DFT results

* La5Pb3P (space group P63/mcm): r²SCAN + SOC (remark: The undoped crystal's own electrons and holes change the coefficient by 10 μV/K or more up to 10²⁰ per cm³ at 300 K, up to 10²¹ at 600 K and up to 10²¹ at 900 K, and the second set's often at heavier doping and lower temperature too. Those values, of which some even have their sign reversed, hang on the gap, and on giving electrons and holes the same relaxation time. r2SCAN can close a real gap) undoped Seebeck coefficient with scattering by density of states (300 K) -7 μV/K, undoped Seebeck coefficient with scattering by density of states (600 K) 3 μV/K, undoped Seebeck coefficient with scattering by density of states (900 K) -7 μV/K
* Sr4SnTe5 (space group I4/mmm): HSE06 + SOC undoped Seebeck coefficient with scattering by density of states (600 K) 49 μV/K, undoped Seebeck coefficient with scattering by density of states (900 K) 37 μV/K
* GaCd2CuSe4 (space group I-42m): HSE06 + SOC undoped Seebeck coefficient with scattering by density of states (900 K) -698 μV/K
* MoTe2 (space group P-6m2): HSE06 + SOC undoped Seebeck coefficient with scattering by density of states (900 K) 208 μV/K